First-principles data

DFT-r2SCAN run on ordered Mg₂Si₀.₅Ge₀.₅O₄ (space group #82) finished: highest Γ-point phonon frequency of the simulation cell = 906.8 cm⁻¹, mixing energy relative to Mg₂SiO₄ and Mg₂GeO₄ in the I-42d structure = 5.058 meV per atom